Simulation summary

DFT (PBEsol) gives Zr_Hf in Hf2Pd9Sn in P4/mmm (1 of 4 replaced) a D(E) averaged from about 0.4 eV below to about 0.4 eV above E_F of 0.164 states/eV per atom.
mBEEF gives neutral Li_i in TlNiGaF6 in P312 (27-atom supercell) a computed largest eigenvalue gap in the neighborhood of the Fermi level of 2.786 eV and a computed HOMO-LUMO gap of 0.000 eV.
r²SCAN+D3(BJ) predicts that a neutral Hf vacancy (next to 3 S and 3 Se) in Hf2TiSSe5 in P3m1 (36-atom cell) (remark: doubtful: the cells may differ in a second way, such as a distortion that only some of them made, so their differences needn't come from the stated change) has a computed largest eigenvalue gap in the neighborhood of the Fermi level of 0.311 eV and a computed HOMO-LUMO gap of 0.311 eV.
HSEsol gives Co2Hf3Ge4 in C2/m a computed band gap of 0.00 eV.
DSH predicts that brownmillerite-type Ca2Al2O5 has a computed largest eigenvalue gap in the neighborhood of the Fermi level of 7.056 eV and a computed HOMO-LUMO gap of 7.056 eV.
r2SCAN meta-GGA gives the (10-10) ZrOsAs surface in P-62m (17.0 Å thin film) a workfunction of 3.76 eV.
HSE06 hybrid DFT gives Pb_Sb (site 1 of 3) in Au5Sb3 in Pmm2 (1 of 12 replaced) (remark: doubtful) a substitution energy of 0.12 eV.
r²SCAN+rVV10 gives Sc8P4Se3S in Fmm2 a D(E) averaged from about 0.4 eV below to about 0.4 eV above E_F of 0.367 states/eV per atom.
r2SCAN meta-GGA predicts that Hf3Mn2Fe in P4/mmm (remark: doubtful: it includes the strain energy of another functional's geometry) has an enthalpy of formation of -0.05 eV per atom.
DFT-LDA predicts that Ag_Rh in Sc4RhNi2Zn in R-3m (1 of 4 replaced) has a D(E) averaged from about 0.4 eV below to about 0.4 eV above E_F of 0.739 states/eV per atom.
DFT (PBEsol) gives Al_B (site 1 of 2) in Ta2CrB6 in P6/mmm (1 of 24 replaced) a D(E) averaged from about 0.4 eV below to about 0.4 eV above E_F of 0.397 states/eV per atom, a spin polarization P close to the Fermi level of 27.35 %, a total spin moment per cell of 6.908 μ_B and a largest atomic spin magnetic moment of 1.669 μ_B.
DFT (PBEsol) predicts that the (001) surface of Ca4O3F2 in C2/m (14.3 Å film) has a surface energy σ of 0.37 J/m2.
HSE06 hybrid DFT gives Pb_Sb in Cs3SbTe3 in R3m (1 of 4 replaced) a substitution energy of 0.55 eV.
r2SCAN meta-GGA gives neutral V_P (next to 1 Ga and 3 In) in In3GaP3As in Amm2 (32-atom supercell) (remark: doubtful) a total spin moment per cell of 0.333 μ_B and a largest atomic spin magnetic moment of 0.038 μ_B.
PBEsol+D3 gives neutral Ge_As in BeGePAs in Cc (40-atom supercell, referenced to the pure elements) (remark: doubtful: it includes the strain energy of another functional's geometry) an E_form of 1.16 eV.
HSE06 hybrid DFT predicts that neutral V_Ti in Ba2Ti2O5 in P4/mmm (36-atom supercell) has a D(E) averaged from about 0.4 eV below to about 0.4 eV above E_F of 0.258 states/eV per atom.
HSE06 hybrid DFT gives In2GaAlSb4 in P-4m2 a computed largest eigenvalue gap in the neighborhood of the Fermi level of 0.714 eV and a computed HOMO-LUMO gap of 0.714 eV.
r²SCAN+D3(BJ)-ATM predicts that Ga4NP2Sb in P3m1 has an average volume per atom of 19.6 Å^3/atom.
HISS+SOC gives the (010) Ag2SiSe3 surface in P2_1/c (10.3 Å thin film) an electron affinity of 3.46 eV.
MACE-MPA-0 (machine-learned potential) gives the (11-20) CoCu5Al surface in R3m (6.4 Å thin film) a surface energy σ of 1.42 J/m2.
HSE06 hybrid DFT gives CoNiCu in P4/nmm (remark: doubtful: it includes the strain energy of another functional's geometry) an enthalpy of formation of 0.02 eV per atom.
HISS gives Tl2MnGeCl6 in R-3 (remark: not the ground state) a hole effective mass m_h* harmonically averaged over directions of 0.498 m_e and a largest atomic spin magnetic moment of 4.584 μ_B.
vdW-DF-cx+SOC predicts that the (100) surface of CaCo2Sn2 in I4/mmm (6.3 Å film) (remark: doubtful: it includes the strain energy of another functional's geometry) has a surface energy σ of 1.47 J/m2.
HSE06 hybrid DFT predicts that the (001) Al2V2O7 surface in C2/c (4.8 Å thin film) has a largest atomic spin magnetic moment of 0.813 μ_B.